Computed values

Compound  Space group  Functional  Computed Eg^dir [eV]
NaBeP  P4/nmm, #129  PBE  1.61